crystal, case, method, remark, result
PH₃ on Ni-terminated delta-Ni₂Si(100) (axes b < a < c), -, RPBE//rev-vdW-DF2, the same calculation in rev-vdW-DF2 missed its lab check, adsorption energy (negative values indicate binding) -1.08 eV
SiMeCl3 adsorbed on bare NiAl(110), "coverage 1.08 per nm², intact", rev-vdW-DF2, "the same calculation in r2SCAN+rVV10 missed its lab check; at best metastable, as a reacted form is lower in r2SCAN+rVV10", E_ads (negative for stable adsorption) -0.38 eV
CO adsorbed on amorphous SiO2 with 4.1 Si-CH3 per nm², "coverage 0.69 per nm², intact", ωB97M-V//r2SCAN+rVV10, "not checked against measurements; one small patch, and a learned potential made the glass", E_ads (negative for stable adsorption) -0.22 eV
"Ga(NEt2)3 adsorbed on hydroxylated α-Al2O3(0001), with 15.3 bridging OH per nm²", "coverage 0.73 per nm², intact", r2SCAN+rVV10, "not checked against measurements; counts from the monomer, though the vapour can be largely dimers; a bond of the surface opens", E_ads (negative for stable adsorption) -1.37 eV
"HNEt2 adsorbed on bare Ge(100), with buckled dimers (p(2×2))", "coverage 0.78 per nm², intact", ωB97M-V//r2SCAN+rVV10, the same calculation in r2SCAN+rVV10 missed its lab check, E_ads (negative for stable adsorption) -1.74 eV
"NbCl5 adsorbed on hydroxylated monoclinic HfO2(-111), with 2.3 terminal OH and 2.3 bridging OH per nm²", "coverage 0.76 per nm², intact", r2SCAN+rVV10, not checked against measurements; a bond of the surface opens, E_ads (negative for stable adsorption) -2.92 eV
clean amorphous InGaZnO₄ with adsorbed InCl₃, "coverage 0.86 per nm², intact", r2SCAN+rVV10, "not checked against measurements; one small patch, and a learned potential made the glass; counts from the monomer, though the vapour can be largely dimers", E_ads (negative for stable adsorption) -3.55 eV
"acetylacetone (enol) adsorbed on fluorinated bixbyite Y2O3(111), with 3.1 bridging F per nm²", "coverage 0.52 per nm², intact", RPBE-D3//r2SCAN+rVV10, "not checked against measurements; at best metastable, as a reacted form is lower in r2SCAN+rVV10", E_ads (negative for stable adsorption) -0.84 eV
"GaEt3 adsorbed on hydroxylated rutile SnO2(110), with 4.7 terminal OH and 4.7 bridging OH per nm²", "coverage 0.78 per nm², intact", RPBE-D3//r2SCAN+rVV10, "not checked against measurements; the gap nearly closes, so it's sensitive to the cell and method; depends on the slab's thickness; at best metastable, as a reacted form is lower in r2SCAN+rVV10", E_ads (negative for stable adsorption) -0.82 eV
"AlMe3 adsorbed on hydroxylated anatase TiO2(001), with 4.7 terminal OH per nm²", "coverage 0.78 per nm², intact", HSE06-D3//r2SCAN+rVV10, "not checked against measurements; the real surface's reconstruction is left out; counts from the monomer, though the vapour can be largely dimers; at best metastable, as a reacted form is lower in r2SCAN+rVV10", E_ads (negative for stable adsorption) -1.46 eV
IrF3 adsorbed on Ir(211), -, optB88-vdW//rev-vdW-DF2, "the same calculation in rev-vdW-DF2 missed its lab check; some starts fell apart, so it may be short-lived", "adsorption energy (negative values indicate binding) -4.50 eV; formation energy (reference species: Ir(s), HF(g), H₂(g)) 0.72 eV"
Cu(hfac)2 adsorbed on Al-terminated θ-CuAl2(001) precovered with 3.8 C2H5 per nm², "1.83 nm² cell, hfac: hexafluoroacetylacetonate", rev-vdW-DF2, this method missed its lab check on clean surfaces; the surface itself rearranges, adsorption energy (negative values indicate binding) -4.27 eV
Co/Si-terminated CoSi(100) with adsorbed CH₃I, -, r2SCAN+rVV10//rev-vdW-DF2, the same calculation in rev-vdW-DF2 missed its lab check; the slab's lower magnetic state isn't used, "adsorption energy (negative values indicate binding) -1.14 eV; ΔE_f (vs. CH₄(g), HI(g), H₂(g)) -0.41 eV"
HCl adsorbed on Al-terminated Al3Ti(110), -, r2SCAN+rVV10//rev-vdW-DF2, the same calculation in rev-vdW-DF2 missed its lab check, adsorption energy (negative values indicate binding) -0.24 eV
HCl adsorbed on bare Ru(0001), "coverage 0.99 per nm², intact", vdW-DF2, "the same calculation in r2SCAN+rVV10 missed its lab check; at best metastable, as a reacted form is lower in r2SCAN+rVV10", E_ads (negative for stable adsorption) -0.20 eV
NH₃ adsorbed on W(110)-(2×1)-O with 0.5 ML O in threefold hollows, "coverage 0.88 per nm², intact", RPBE, not checked against measurements, E_ads (negative for stable adsorption) -0.57 eV
acetic acid adsorbed on clean Pd(111), "coverage 0.95 per nm², intact", rev-vdW-DF2, the same calculation in r2SCAN+rVV10 missed its lab check, E_ads (negative for stable adsorption) -0.69 eV
"NH3 adsorbed on fluorinated MgO(111), with 13.1 bridging F per nm²", "coverage 1.09 per nm², intact", HSE06-D3//r2SCAN+rVV10, not checked against measurements, E_ads (negative for stable adsorption) -0.16 eV
MeOH adsorbed on β-Si3N4(0001) with 6.0 NH2 and 6.0 NH per nm², "coverage 0.67 per nm², intact", RPA@PBEsol//r2SCAN+rVV10, not checked against measurements, E_ads (negative for stable adsorption) -0.40 eV
"SiH3(NMe2) adsorbed on bare Si(100), with buckled dimers (p(2×2))", "coverage 0.85 per nm², intact", RPA@PBEsol//r2SCAN+rVV10, "not checked against measurements; at best metastable, as a reacted form is lower in r2SCAN+rVV10", E_ads (negative for stable adsorption) -1.59 eV
HCHO/Rh(111) adsorption system, -, RPBE//rev-vdW-DF2, the same calculation in rev-vdW-DF2 missed its lab check, "adsorption energy (negative values indicate binding) -0.34 eV; ΔE_f (vs. CH₄(g), H₂O(g), H₂(g)) 2.03 eV"
SiCl₃F adsorbed on the (111) facet of CoSi₂ with Si as the terminating layer, -, optB88-vdW//rev-vdW-DF2, the same calculation in rev-vdW-DF2 missed its lab check, "adsorption energy (negative values indicate binding) -0.50 eV; E_f (vs. HF(g), SiH₄(g), HCl(g), H₂(g)) -4.26 eV"
CO adsorbed on bare monoclinic ZrO2(-111), "coverage 0.75 per nm², intact", HSE06-D3//r2SCAN+rVV10, -, E_ads (negative for stable adsorption) -0.54 eV
"N2H4 adsorbed on hydroxylated hexagonal La2O3(0001), with 10.0 OH per nm²", "coverage 0.83 per nm², intact", ωB97M-V//r2SCAN+rVV10, "not checked against measurements; distant slab atoms move, so it may depend on the cell's size; one of several forms of this termination; the surface is metastable, as it has a lower form; a bond of the surface opens", E_ads (negative for stable adsorption) -0.97 eV
atomic Cl adsorbed on Si-terminated C49-TiSi2(021) (axes a < c < b), -, r2SCAN+rVV10//rev-vdW-DF2, the same calculation in rev-vdW-DF2 missed its lab check, adsorption energy (negative values indicate binding) -3.86 eV; formation energy relative to HCl(g) and H₂(g) -1.59 eV
SiHF3 adsorbed on Mo(111), -, rev-vdW-DF2, "this method missed its lab check; some starts fell apart, so it may be short-lived", "adsorption energy (negative values indicate binding) -0.31 eV; ΔE_f (vs. HF(g), SiH₄(g), H₂(g)) -4.22 eV"
SiMe3(NMe2) adsorbed on bare Pt(111), "coverage 0.94 per nm², intact", rev-vdW-DF2, the same calculation in r2SCAN+rVV10 missed its lab check, E_ads (negative for stable adsorption) -1.24 eV
"AlCl₃ adsorbed on OH/H₂O-terminated AlN(0001), 3 OH and 1 H₂O per 4 top Al atoms", "coverage 1.00 per nm², intact", HSE06-D3//r2SCAN+rVV10, "not checked against measurements; the slab has an unscreened polarization field; counts from the monomer, though the vapour can be largely dimers; the surface is metastable, as it has a lower form; a bond of the surface opens", E_ads (negative for stable adsorption) -3.04 eV
CF₄ precursor or reactant on a fluorinated hexagonal wurtzite ZnO(10-10) surface with 11.9 fluorine atoms per nm², "coverage 0.75 per nm², intact", HSE06-D3//r2SCAN+rVV10, "not checked against measurements; the surface is metastable, as it has a lower form", E_ads (negative for stable adsorption) -0.19 eV
SiHCl₃ adsorbed on monolayer MoS₂ (freestanding), "coverage 0.72 per nm², intact", rev-vdW-DF2//r2SCAN+rVV10, not checked against measurements, E_ads (negative for stable adsorption) -0.36 eV
N/Ti-terminated TiN(100) with adsorbed CH₃NH₂, -, RPBE//rev-vdW-DF2, the same calculation in rev-vdW-DF2 missed its lab check, "adsorption energy (negative values indicate binding) -0.36 eV; ΔE_f (vs. CH₄(g), NH₃(g), H₂(g)) 0.80 eV"
adsorbed SiFI₃ on the Si-terminated (011) facet of IrSi (axes chosen so that b < a < c), -, rev-vdW-DF2, "this method missed its lab check; some starts fell apart, so it may be short-lived", "adsorption energy (negative values indicate binding) -0.83 eV; E_f (vs. HF(g), SiH₄(g), HI(g), H₂(g)) -3.99 eV"